Simulation summary

crystal  symmetry  system  functional  remark  result  measured
Cs4AgI3  Cmmm  -  GGA-PBEsol  without LO-TO splitting  maximum zone-center phonon frequency (no LO-TO splitting) 66 cm⁻¹  -
cubic MgHfIrIn  F-43m, cubic  -  TM  -  harmonic average of the effective mass of holes over crystal directions 0.573 m₀  -
trigonal InAl<sub>5</sub>AsSb<sub>5</sub>  P3m1, trigonal  under 6 GPa  GGA-PBEsol  without LO-TO splitting  maximum zone-center phonon frequency (no LO-TO splitting) 391 cm⁻¹  -
beta-W-type Nb<sub>3</sub>In  -  ε<sub>biax</sub> = -1% in the (110) plane  r2SCAN+SOC  -  electronic density of states near the Fermi level (within about 0.2 eV) 1.361 states/eV per atom; strain energy -0.535 meV per atom; average in-plane stress (σ<sub>xx</sub> + σ<sub>yy</sub>)/2 (tensile > 0) -0.260 GPa  -
rhombohedral Al<sub>7</sub>P<sub>6</sub>As  R3m, rhombohedral  -  r²SCAN  -  CBM effective mass 0.32 m₀  -
pseudobrookite-type aluminum titanate  -  -2.4% [010] uniaxial strain  rigid-ion Morse (force field)  -  V/N 10 Å³ per atom  -
orthorhombic W<sub>2</sub>RuCu  Cmmm, orthorhombic  in the unit cell of W<sub>2</sub>RuPt  HSE06  -  computed E<sub>gap</sub> 0.0 eV  -
Ga3AlN4  Amm2  +3% uniaxial strain along [001]  PBEsol on HSE06 bands + SOC  -  300 K electron mobility averaged over x, y and z 1632 cm²/(V s); longitudinal electron mobility (parallel to stress, 300 K) 1606 cm²/(V s); average μ<sub>e</sub> perpendicular to the stress direction at T = 300 K 1645 cm²/(V s); hole mobility at 300 K averaged over x, y and z 115.7 cm²/(V s); hole mobility parallel to the applied stress at 300 K 81.63 cm²/(V s); average μ<sub>h</sub> normal to the stress axis at 300 K 132.7 cm²/(V s)  Al0.25Ga0.75N (alloy, amorphous): electron mobility = 63.1 cm²/(V s) (film, 4.6e+10 carriers per cm³, Hall mobility, undoped, pulsed laser deposited)
Sr2CaZr3N6  C2/m  -  HSE06  -  mean separation ⟨d⟩ between calcium and its 6 closest neighbors 2.559 Å; mean separation ⟨d⟩ between strontium and its 6 closest neighbors 2.597 Å  -
tetragonal Ta<sub>3</sub>CrMo<sub>2</sub>  P4/mmm, tetragonal  -  HSE06  -  V/N 16 Å³ per atom  -
monoclinic Cu<sub>5</sub>Au  P2/m, monoclinic  -  HSE06  -  V/N 13 Å³ per atom  -
K3LuBr6  C2/m  on the lattice of K3LaBr6  RS-DDH  -  computed E<sub>g</sub>^dir 7.109 eV  -